Simulation summary

formula & symmetry & system & method & remark & result \\
\hline
MoN (molybdenum nitride) & P6₃/mmc & +2.4% [0001] uniaxial strain, lateral dimensions fixed & GGA-PBEsol & doubtful: the average over energy may be far from the value at the Fermi level itself, and can even change the other way & electronic density of states near the Fermi level (within about 0.2 eV) 0.399 states/eV per atom \\
V-Al compound VAl₂ & P6/mmm & - & GGA-PBE & - & mean atomic volume 14.8 Å³ per atom \\
GeBiSbTe₄ & - & ultrathin sheet, uniaxially strained by -1.5% along a shortest lattice vector & GGA-PBEsol & - & electron effective mass m* 0.10 m₀ \\
calcite-type LuBO₃ & - & (0001) in-plane biaxial strain of -2% & HSE06@PBE & - & theoretical bandgap energy 6.92 eV \\
FeZnO₂ (iron zinc oxide) & P-6m2 & cell parameters taken from MnZnO₂ & r²SCAN & - & total magnetic moment per atom 1.02 μ_B/atom \\
Pb₂HfTiO₆ (lead hafnium titanium oxide) & P4/mmm & - & GGA-PBEsol & doubtful & electron effective mass m* 0.73 m₀ \\
ordered Cd₀.₅Hg₀.₅O & P4/mmm & (001) in-plane biaxial strain of +1.6% & MACE-MPA-0 (machine-learned potential) & - & strain-induced change in total energy 1.849 meV/atom; direction-averaged in-plane stress σ_ip (positive for tension) 1.265 GPa \\
LaCrO3 & Pnma & spins ferromagnetic & PBEsol+U & - & total magnetic moment per atom 0.60 μ_B/atom \\
Si5GeN8 & Cc & -2.4% uniaxial strain along [100], other dimensions held & r²SCAN & - & orientationally averaged effective hole mass (harmonic average) 1.454 m₀; tension-positive uniaxial stress -10.00 GPa \\
Na₄PtPdF₁₂ (sodium platinum palladium fluoride) & R-3m & - & SCAN & doubtful & orientationally averaged effective hole mass (harmonic average) 7.180 m₀ \\
CoNi₄Si₁₀ (cobalt nickel silicide) & R-3m & (0001) in-plane biaxial strain of +2.4% & LDA & doubtful & strain-induced change in total energy 14.92 meV/atom \\
Mn₆TaPtN₂ (manganese tantalum platinum nitride) & P4/mmm & - & PET-OMat-S (machine-learned potential) & - & mean atomic volume 11.4 Å³ per atom \\
Ba-Pt compound BaPt₅ & P6/mmm & (0001) in-plane biaxial strain of -1.5% & LAK & - & mean atomic volume 20.1 Å³ per atom \\
Cs₂AgInCl₆ (cesium silver indium chloride) & Fm-3m & cell parameters taken from Cs₂AgInBr₆ & r²SCAN & - & ⟨d_NN⟩ 2.891 Å; average nearest-neighbor distance at the 2-coordinate Cl site 2.766 Å \\
NiCu2 & Fm-3m & - & GGA-PBE & - & mean atomic volume 13.9 Å³ per atom \\
ScSiGeNbO₈ & I-4m2 & - & LDA & - & single-crystal elastic constant C13 157.2 GPa; single-crystal elastic constant C33 475.8 GPa; single-crystal elastic constant C44 99.07 GPa; polycrystalline Poisson's ratio ν (Hill average) 0.312; polycrystalline longitudinal sound velocity 8.657 km s⁻¹; polycrystalline transverse sound velocity 4.522 km s⁻¹ \\